fcc Rh Σ5 (310)[001] symmetric tilt grain boundary with P segregant, solute concentration per unit boundary area: 1.09 nm⁻² | RPBE (remark: the same calculation in r2SCAN missed its lab check) | minimum segregation energy over all sites, relative to the most stable bulk Rh site (negative if bound) -1.73 eV